Calculated properties

K3CuO2 (I4/mmm, No. 139) / HSE06 / calculated band gap E_g: 2.7 eV
FeO (Fm-3m) / r²SCAN / density ρ: 6.16 g/cm^3 / energy of cohesion: 4.97 eV atom⁻¹ / density of states at the Fermi level: 0.583 per eV per atom; vs lab value: density = 6 g/cm³ (wuestite), cohesive energy = 933 kJ/mol (internal energy at 298 K, from thermochemical data)
Sc2HfCuP3 (P-6m2) / PBE / calculated band gap E_g: 0.0 eV
B2SO6 (I-42d, No. 122) / PBE / calculated direct gap E_g^dir: 6.09 eV
LiAlCr4O8 (F-43m, No. 216) / r2SCAN+U / atomic volume: 10 Å³/atom
As4TeSe5 (P1, No. 1) / r2SCAN+rVV10 / density ρ: 4.92 g/cm^3 / formation energy with respect to competing phases: 45 meV atom⁻¹ / energy of cohesion: 2.90 eV atom⁻¹
Cs2FeO(PO4) (C222_1, No. 20) / r2SCAN+U / density ρ: 3.93 g/cm^3 / formation energy with respect to competing phases: 10 meV atom⁻¹
Mn4Fe2BeSi2 (Amm2, No. 38) / PBE / largest atom-resolved magnetic moment: 2.38 μ_B / magnetisation μ_0M: 1.01 T / magnitude of the spin polarisation of the Fermi-level density of states: 35 % / energetic preference for ferromagnetism over the lowest-lying alternative ordering: 38 meV per magnetic atom
Cs2VAsO5 (Pma2) / HSE06 / calculated direct gap E_g^dir: 2.96 eV
ThRh6As4 (P-6m2) / PBEsol / atomic volume: 16 Å³/atom
Fe3CoP2 (Pmc2_1, No. 26) / r²SCAN / magnetization M: 0.9 μ_B/atom
Li2RhAg (Fm-3m) / r²SCAN / atomic volume: 13 Å³/atom